DFT results

1. bare Mo(110), reaction MoF6 → MoF4* + F* + F* at a full inhibitor layer of bis(dimethylamino)dimethylsilane (bound by SiMe2(NMe2)2 → SiC6H17N2* + ½ H2; 2.0 per nm²), less one molecule per cell,, 1.54 nm² cell: rev-vdW-DF2//r²SCAN+rVV10 (remark: not checked against measurements) energy change of reaction from isolated reactants to adsorbed products -5.25 eV
2. bare TiN(100), reaction MoCl5 → MoCl4* + Cl* at a full inhibitor layer of benzaldehyde (bound by benzaldehyde → benzaldehyde*; 2.2 per nm²), less one molecule per cell,, 1.78 nm² cell: rev-vdW-DF2//r²SCAN+rVV10 (remark: not checked against measurements; its electronic state is in doubt; other bonds change too; the inhibitors move aside, over an unknown barrier) energy change of reaction from isolated reactants to adsorbed products -5.04 eV
3. dried amorphous SiO2, with strained, exposed Si and 1.4 free OH per nm², reaction Hf(MeCp)2Me(OMe) → Hf(MeCp)2(OMe)* + Me* (opening one of the surface's Si-O bonds; Hf(MeCp)2Me(OMe) = methoxo(methyl)bis(methylcyclopentadienyl)hafnium), 1.45 nm² cell: r²SCAN+rVV10 (remark: not checked against measurements; one patch of a glass that a learned potential made; the slab has a lower form) ΔE, separated reactants → adsorbed products, annealed surface -3.45 eV
4. amorphous HfO₂ with 6.7 OH/nm², reaction O-H* + MoCl5 → O-MoCl4* + HCl at a full inhibitor layer of trimethoxy(propyl)silane (bound by Si(nPr)(OMe)3 + H* → SiC5H13O2* + CH4O; 2.5 per nm²), 1.19 nm² cell: r²SCAN+rVV10 (remark: not checked against measurements; one patch of a glass that a learned potential made; other bonds change too) ΔEr for non-interacting reactants going to non-interacting products 1.15 eV
5. amorphous MoO3 with 4.1 OH per nm² (a model of molybdenum's native oxide), reaction O-H* + Ru(tmm)(CO)3 → O-Ru(CO)3(tmm·H)* (Ru(tmm)(CO)3 = tricarbonyl(trimethylenemethane)ruthenium) at a full inhibitor layer of ethanol (bound by EtOH + OH* → C2H5O* + H2O; 3.4 per nm²), 1.46 nm² cell: optB88-vdW//r²SCAN+rVV10 (remark: not checked against measurements; one patch of a glass that a learned potential made) energy change of reaction from isolated reactants to adsorbed products -1.40 eV
6. wurtzite CoO(0001) with 5.7 bridging OH per nm² (a model of cobalt's native oxide), reaction RuCpEt(CO)2 → C9H9O2Ru* + H* (by C-H scission; RuCpEt(CO)2 = dicarbonyl(cyclopentadienyl)(ethyl)ruthenium), 1.40 nm² cell: rev-vdW-DF2//r²SCAN+rVV10 (remark: not checked against measurements; this method nearly closes the oxide's gap) energy change of reaction from isolated reactants to adsorbed products -0.38 eV
7. amorphous Al2O3 with 7.2 F per nm², reaction F* + Hf(MeCp)2Me(OMe) → Me* + Hf(MeCp)2F(OMe) (Hf(MeCp)2Me(OMe) = methoxo(methyl)bis(methylcyclopentadienyl)hafnium), 2.22 nm² cell: r²SCAN+rVV10 (remark: not checked against measurements; one patch of a glass that a learned potential made; other bonds change too; the slab has a lower form) ΔEr for non-interacting reactants going to non-interacting products -0.01 eV, reaction energy for desorption of the gaseous product 1.22 eV
8. AlN(0001), with NH2 on three in four of the top Al atoms and NH3 on the rest, carrying the product of Mo(C6H6)2 → Mo(C6H6)* + C6H6, reaction Mo(C6H6)* + H2 → MoH(C6H6·H)*, 1.00 nm² cell: r²SCAN+rVV10 (remark: not checked against measurements; the polar slab has an unscreened field; the precursor's own reaction is doubtful) energy change of reaction from isolated reactants to adsorbed products -0.45 eV
9. Ru(0001) slab carrying a complete H adlayer in the fcc hollows, reaction Hf(NMe2)4 → HfC8H24N4(H)* (in which its N bonds to the surface's H, with what it took from the surface in brackets; Hf(NMe2)4 = tetrakis(dimethylamido)hafnium), 1.01 nm² cell: r²SCAN+rVV10 (remark: not checked against measurements) ΔE, separated reactants → adsorbed products, annealed surface -1.58 eV
10. Cl-passivated Si(100)-2×1 with each dimer atom bonded to one Cl, reaction Cl* + MoOCl4 → MoOCl5* (bound by one of its O in the place of that Cl), 1.18 nm² cell: rev-vdW-DF2//r²SCAN+rVV10 (remark: not checked against measurements) energy change of reaction from isolated reactants to adsorbed products -0.02 eV
11. amorphous InGaZnO4 with 6.9 OH per nm², reaction O-H* + RuCp2 → O-Ru(C5H5)* + CpH (RuCp2 = bis(cyclopentadienyl)ruthenium), 1.16 nm² cell: HSE06-D3(BJ)//r²SCAN+rVV10 (remark: not checked against measurements; one patch of a glass that a learned potential made; the slab has a lower form) energy change of reaction from isolated reactants to adsorbed products 0.32 eV, ΔEr for non-interacting reactants going to non-interacting products 1.88 eV, overall energy change from isolated reactants to isolated products (with annealing of the surface) 1.68 eV, reaction energy for desorption of the gaseous product 1.56 eV
12. bare (111) face of copper, reaction Co(CO)3(NO) → Co(CO)3* + NO* at a full inhibitor layer of aniline (bound by aniline → C6H6N* + ½ H2; 5.4 per nm²), less one molecule per cell,, 1.48 nm² cell: rev-vdW-DF2//r²SCAN+rVV10 (remark: not checked against measurements) energy change of reaction from isolated reactants to adsorbed products 1.50 eV